[scalar-relativistic r2SCAN] an isolated pair of neutral Se and Os atoms, lowest electronic state found, relative to the separate atoms (remark: not checked against measurements; lacks spin-orbit coupling, which matters here): interaction energy at a separation of 1.1 Å = 126.0 eV, interaction energy at a separation of 1.2 Å = 77.72 eV, interaction energy at a separation of 1.3 Å = 47.18 eV, interaction energy at a separation of 1.4 Å = 27.79 eV, interaction energy at a separation of 1.5 Å = 15.44 eV, interaction energy at a separation of 1.6 Å = 7.613 eV
[scalar-relativistic ωB97M-V] pair of neutral Ru and Rh atoms in vacuum, pair energy minus the sum of the isolated-atom energies, lowest state found (remark: not checked against measurements): interaction energy at a separation of 1.3 Å = 38.74 eV, interaction energy at a separation of 1.4 Å = 21.97 eV, interaction energy at a separation of 1.5 Å = 12.04 eV, interaction energy at a separation of 1.6 Å = 6.122 eV, interaction energy at a separation of 1.8 Å = 0.468 eV, interaction energy at a separation of 2 Å = -1.414 eV
[scalar-relativistic Hartree-Fock] pair of neutral P and Ti atoms in vacuum, pair energy minus the sum of the isolated-atom energies, lowest state found (remark: not checked against measurements): interaction energy at a separation of 1 Å = 75.59 eV, interaction energy at a separation of 1.1 Å = 48.88 eV, interaction energy at a separation of 1.2 Å = 32.35 eV, interaction energy at a separation of 1.3 Å = 21.58 eV, interaction energy at a separation of 1.4 Å = 14.60 eV, interaction energy at a separation of 1.5 Å = 9.930 eV
[scalar-relativistic Hartree-Fock] pair of neutral Zn and Tl atoms in vacuum, pair energy minus the sum of the isolated-atom energies, lowest state found (remark: not checked against measurements; lacks spin-orbit coupling, which matters here): interaction energy at a separation of 1.8 Å = 7.622 eV, interaction energy at a separation of 2 Å = 3.641 eV, interaction energy at a separation of 2.2 Å = 1.765 eV, interaction energy at a separation of 2.4 Å = 0.861 eV, interaction energy at a separation of 2.6 Å = 0.421 eV
[scalar-relativistic PBE0] pair of neutral Cu and Os atoms in vacuum, pair energy minus the sum of the isolated-atom energies, lowest state found (remark: not checked against measurements; lacks spin-orbit coupling, which matters here): interaction energy at a separation of 1 Å = 151.6 eV, interaction energy at a separation of 1.1 Å = 92.83 eV, interaction energy at a separation of 1.2 Å = 57.31 eV, interaction energy at a separation of 1.3 Å = 35.60 eV, interaction energy at a separation of 1.4 Å = 22.24 eV, interaction energy at a separation of 1.5 Å = 13.80 eV
[scalar-relativistic LDA] an isolated pair of neutral Sc and Cr atoms, lowest electronic state found, relative to the separate atoms (remark: not checked against measurements): interaction energy at a separation of 0.5 Å = 959.2 eV, interaction energy at a separation of 0.6 Å = 525.9 eV, interaction energy at a separation of 0.7 Å = 281.6 eV, interaction energy at a separation of 0.8 Å = 159.7 eV, interaction energy at a separation of 0.9 Å = 96.26 eV, interaction energy at a separation of 1 Å = 56.91 eV
[scalar-relativistic PBE0] isolated neutral S–S atom pair, pair energy minus the sum of the isolated-atom energies, lowest state found (remark: not checked against measurements): interaction energy at a separation of 1 Å = 69.61 eV, interaction energy at a separation of 1.1 Å = 42.42 eV, interaction energy at a separation of 1.2 Å = 24.09 eV, interaction energy at a separation of 1.3 Å = 12.22 eV, interaction energy at a separation of 1.4 Å = 4.759 eV, interaction energy at a separation of 1.5 Å = 0.210 eV
[scalar-relativistic PBE0] pair of neutral Br and Os atoms in vacuum, pair energy minus the sum of the isolated-atom energies, lowest state found (remark: not checked against measurements): interaction energy at a separation of 0.35 Å = 9065.6 eV, interaction energy at a separation of 0.4 Å = 6214.7 eV, interaction energy at a separation of 0.45 Å = 4385.9 eV, interaction energy at a separation of 0.5 Å = 3132.4 eV, interaction energy at a separation of 0.6 Å = 1638.3 eV, interaction energy at a separation of 0.7 Å = 921.5 eV
[scalar-relativistic LDA] pair of neutral Se and Ta atoms in vacuum, pair energy minus the sum of the isolated-atom energies, lowest state found (remark: not checked against measurements): interaction energy at a separation of 0.8 Å = 494.3 eV, interaction energy at a separation of 0.9 Å = 302.3 eV
[scalar-relativistic ωB97M-V] pair of neutral Li and Ar atoms in vacuum, pair energy minus the sum of the isolated-atom energies, lowest state found (remark: not checked against measurements): interaction energy at a separation of 0.05 Å = 11050.4 eV, interaction energy at a separation of 0.07 Å = 7057.9 eV, interaction energy at a separation of 0.1 Å = 4208.7 eV, interaction energy at a separation of 0.125 Å = 2972.9 eV, interaction energy at a separation of 0.15 Å = 2211.2 eV, interaction energy at a separation of 0.2 Å = 1360.5 eV
[scalar-relativistic LDA] pair of neutral Zr and In atoms in vacuum, pair energy minus the sum of the isolated-atom energies, lowest state found (remark: not checked against measurements): interaction energy at a separation of 2.2 Å = -0.364 eV, interaction energy at a separation of 2.4 Å = -1.719 eV, interaction energy at a separation of 2.6 Å = -2.262 eV
[scalar-relativistic CCSD(T)] pair of neutral Be and Cs atoms in vacuum, pair energy minus the sum of the isolated-atom energies, lowest state found (remark: not checked against measurements): interaction energy at a separation of 0.125 Å = 10003.0 eV, interaction energy at a separation of 0.15 Å = 7310.6 eV, interaction energy at a separation of 0.2 Å = 4297.0 eV, interaction energy at a separation of 0.25 Å = 2697.6 eV, interaction energy at a separation of 0.3 Å = 1786.2 eV, interaction energy at a separation of 0.35 Å = 1245.8 eV
[scalar-relativistic LDA] an isolated pair of neutral Si and Ir atoms, lowest electronic state found, relative to the separate atoms (remark: not checked against measurements): interaction energy at a separation of 0.25 Å = 10021.5 eV, interaction energy at a separation of 0.3 Å = 6397.8 eV, interaction energy at a separation of 0.35 Å = 4292.0 eV, interaction energy at a separation of 0.4 Å = 2984.5 eV, interaction energy at a separation of 0.45 Å = 2117.9 eV, interaction energy at a separation of 0.5 Å = 1526.9 eV
[scalar-relativistic LDA] pair of neutral O and Os atoms in vacuum, pair energy minus the sum of the isolated-atom energies, lowest state found (remark: not checked against measurements): interaction energy at a separation of 0.2 Å = 9479.6 eV, interaction energy at a separation of 0.25 Å = 5821.3 eV, interaction energy at a separation of 0.3 Å = 3770.8 eV, interaction energy at a separation of 0.35 Å = 2511.2 eV, interaction energy at a separation of 0.4 Å = 1729.2 eV, interaction energy at a separation of 0.45 Å = 1228.0 eV
[scalar-relativistic PBE0] an isolated pair of neutral B and Sc atoms, lowest electronic state found, relative to the separate atoms (remark: not checked against measurements): interaction energy at a separation of 0.8 Å = 59.82 eV, interaction energy at a separation of 0.9 Å = 34.31 eV, interaction energy at a separation of 1 Å = 19.82 eV, interaction energy at a separation of 1.1 Å = 11.69 eV, interaction energy at a separation of 1.2 Å = 7.042 eV, interaction energy at a separation of 1.3 Å = 4.172 eV
[scalar-relativistic MP2] pair of neutral Al and Pt atoms in vacuum, pair energy minus the sum of the isolated-atom energies, lowest state found (remark: not checked against measurements): interaction energy at a separation of 0.6 Å = 815.3 eV, interaction energy at a separation of 0.7 Å = 481.6 eV, interaction energy at a separation of 0.8 Å = 296.4 eV
[scalar-relativistic LDA] pair of neutral Ne and Ta atoms in vacuum, pair energy minus the sum of the isolated-atom energies, lowest state found (remark: not checked against measurements; lacks spin-orbit coupling, which matters here): interaction energy at a separation of 0.8 Å = 190.2 eV, interaction energy at a separation of 0.9 Å = 117.0 eV, interaction energy at a separation of 1 Å = 73.87 eV, interaction energy at a separation of 1.1 Å = 47.11 eV, interaction energy at a separation of 1.2 Å = 30.09 eV, interaction energy at a separation of 1.3 Å = 19.29 eV
[scalar-relativistic Hartree-Fock] pair of neutral Sr and W atoms in vacuum, pair energy minus the sum of the isolated-atom energies, lowest state found (remark: not checked against measurements; lacks spin-orbit coupling, which matters here): interaction energy at a separation of 1.8 Å = 11.21 eV, interaction energy at a separation of 2 Å = 6.469 eV, interaction energy at a separation of 2.2 Å = 3.773 eV, interaction energy at a separation of 2.4 Å = 2.169 eV, interaction energy at a separation of 2.6 Å = 1.131 eV, interaction energy at a separation of 2.8 Å = 0.544 eV
[scalar-relativistic PBE0] an isolated pair of neutral Mn and Au atoms, lowest electronic state found, relative to the separate atoms (remark: not checked against measurements): interaction energy at a separation of 0.7 Å = 742.8 eV, interaction energy at a separation of 0.8 Å = 427.0 eV, interaction energy at a separation of 0.9 Å = 255.5 eV, interaction energy at a separation of 1 Å = 157.5 eV, interaction energy at a separation of 1.1 Å = 99.38 eV, interaction energy at a separation of 1.2 Å = 64.28 eV
[scalar-relativistic MP2] pair of neutral Ge and Rb atoms in vacuum, pair energy minus the sum of the isolated-atom energies, lowest state found (remark: not checked against measurements): interaction energy at a separation of 0.9 Å = 221.2 eV, interaction energy at a separation of 1 Å = 145.2 eV, interaction energy at a separation of 1.1 Å = 97.64 eV, interaction energy at a separation of 1.2 Å = 66.34 eV, interaction energy at a separation of 1.3 Å = 45.31 eV, interaction energy at a separation of 1.4 Å = 31.11 eV
[scalar-relativistic LDA] pair of neutral Sr and In atoms in vacuum, pair energy minus the sum of the isolated-atom energies, lowest state found (remark: not checked against measurements): interaction energy at a separation of 0.3 Å = 10955.3 eV, interaction energy at a separation of 0.35 Å = 7496.3 eV, interaction energy at a separation of 0.4 Å = 5240.0 eV, interaction energy at a separation of 0.45 Å = 3699.7 eV, interaction energy at a separation of 0.5 Å = 2699.1 eV, interaction energy at a separation of 0.6 Å = 1550.5 eV
[scalar-relativistic MP2] pair of neutral Y and Hg atoms in vacuum, pair energy minus the sum of the isolated-atom energies, lowest state found (remark: not checked against measurements): interaction energy at a separation of 0.35 Å = 10551.1 eV, interaction energy at a separation of 0.4 Å = 7274.9 eV, interaction energy at a separation of 1.1 Å = 171.4 eV, interaction energy at a separation of 1.2 Å = 112.4 eV, interaction energy at a separation of 1.3 Å = 74.98 eV, interaction energy at a separation of 1.4 Å = 50.66 eV
[scalar-relativistic MP2] isolated neutral Ir–Ir atom pair, pair energy minus the sum of the isolated-atom energies, lowest state found (remark: not checked against measurements): interaction energy at a separation of 0.45 Å = 7770.8 eV, interaction energy at a separation of 0.5 Å = 5428.9 eV, interaction energy at a separation of 1 Å = 308.2 eV
[scalar-relativistic Hartree-Fock] an isolated pair of neutral P and Ge atoms, lowest electronic state found, relative to the separate atoms (remark: not checked against measurements): interaction energy at a separation of 1.1 Å = 50.74 eV, interaction energy at a separation of 1.2 Å = 33.64 eV, interaction energy at a separation of 1.3 Å = 21.76 eV, interaction energy at a separation of 1.4 Å = 13.52 eV, interaction energy at a separation of 1.5 Å = 7.910 eV, interaction energy at a separation of 1.6 Å = 4.223 eV